Computed values

Cs3Rb5(SH)4I4 (space group R3m) | G0W0 with the Bethe-Salpeter equation (from r2SCAN) | calculated optical gap E_opt from G_0W_0 plus the Bethe-Salpeter equation: 4.89 eV | energy of the lowest-lying direct excitonic state at the G₀W₀+BSE level: 4.89 eV | calculated Eb of the optical-gap exciton: 1.17 eV
NaAsP₂S₆ (space group P1, #1) | G0W0 with the Bethe-Salpeter equation (from r2SCAN) (remark: estimated for the indirect exciton, with the direct one at 2.87 eV) | calculated optical gap E_opt from G_0W_0 plus the Bethe-Salpeter equation: 2.40 eV